DFT results

The (010) surface plane of La2Co2Ge2N [C2/m, monoclinic] (5.9 Å film) was studied in r²SCAN, where its work function equals 3.6 eV. Within HSE12s, the (110) surface plane of NbNi2Sn [Fm-3m, cubic] (10.8 Å film) is found to have a work function of 4.7 eV. The (11-20) surface plane of Np2NSb [R-3m, rhombohedral] (5.0 Å film) was studied in GGA-PBEsol, where its work function equals 3.4 eV. Within r²SCAN, the (101) surface plane of HfZr4C4 [I4/m, tetragonal] (11.8 Å film) is found to have a work function of 2.9 eV. Within mBEEF, the (100) surface of CaMnSb2 [P4/nmm] (6.4 Å film) (remark: not the ground state) is found to have a work function of 3.8 eV. A sheet of α-RuI3 [R-3, rhombohedral] (2 layers) was studied in LDA, where its work function equals 5.5 eV. Within r²SCAN-L, the (110) surface of Ni5Si2 [Cccm] (10.0 Å film) is found to have a work function of 4.7 eV. A (10-10) film of La2Ir (about 11 Å thick, with Ce for the outermost La) was studied in GGA-PBEsol, where its work function equals 2.7 eV. Within LDA, a (100) film of Ti2Al3 (about 8 Å thick ({110} on the underlying cubic axes)) is found to have a work function of 3.5 eV. Within r²SCAN, the (100) surface plane of ordered In0.5Al0.5Se [I4/mcm, tetragonal] (12.2 Å film) is found to have a work function of 5.3 eV. Within LDA, a (100) film of CoSn2 (about 13 Å thick, with Sc for the outermost Sn) is found to have a work function of 2.6 eV. Within HSE06, the (100) surface plane of SrAg4Ge2 [Cmmm, orthorhombic] (11.0 Å film) is found to have a work function of 3.9 eV. Within optB88-vdW, a sheet of Hf3Ta2Se10 [C2/m, monoclinic] (1 layer) is found to have a work function of 5.4 eV. Within HSE06, the (11-20) surface plane of Ag4CuIn [P3m1, trigonal] (8.8 Å film) is found to have a work function of 4.0 eV. Within rVV10, a sheet of Hf2VSe3Te3 [Cm] (2 layers) (remark: doubtful) is found to have a work function of 5.3 eV. Within BEEF-vdW, the (100) surface plane of BaPtGe3 [I4mm, tetragonal] (6.8 Å film) is found to have a work function of 3.8 eV. The (100) surface plane of BaYBi [I4/mmm, tetragonal] (4.9 Å film) was studied in LDA, where its work function equals 1.6 eV. Within HSE06, a (001) film of WCr (about 13 Å thick ({110} on the underlying cubic axes), with V for the outermost Cr) is found to have a work function of 5.1 eV. The (100) surface of BaRu2O6 [Pbam] (9.0 Å film) was studied in mBEEF, where its work function equals 5.1 eV. The (10-10) surface plane of ScPt3Al2 [P63/mmc, hexagonal] (3.7 Å film) was studied in r²SCAN+SOC, where its work function equals 4.5 eV. The (100) surface plane of RhNiP [P4/nmm, tetragonal] (8.7 Å film) was studied in GGA-PBEsol, where its work function equals 5.1 eV. Within HSE06, the (110) surface of Y5GaAl4 [P4/mmm] (7.5 Å film) is found to have a work function of 3.7 eV. The (010) surface plane of NbRh [P21/m, monoclinic] (6.8 Å film) was studied in HSE03, where its work function equals 4.6 eV. Within GGA-PBEsol, the (110) surface of V2Mo [I4/mmm] (12.8 Å film) is found to have a work function of 4.8 eV.